Computed values

vdW-DF-C09 run on Mg6CdZnO8 (magnesium cadmium zinc oxide) [P2/m], +1.5% biaxial (010) strain at constant perpendicular cell length finished: strain energy per atom = 5.184 meV/atom, mean in-plane stress σ∥ (positive = tensile) = 5.330 GPa
HSE03 run on In2GaP2As [P3m1], on the lattice of In2GaP2Sb finished: calculated smallest direct gap = 0.540 eV
MACE-MPA-0 (machine-learned potential) run on CrMn2S3 (chromium manganese sulfide) [C2/m] finished: lowest zone-center optical phonon frequency (negative if imaginary) = 64.54 cm^-1
DFT-PBE run on Li2TaNbS6 (lithium tantalum niobium sulfide) [R3] finished: reciprocal of the direction-averaged inverse hole effective mass = 0.738 m₀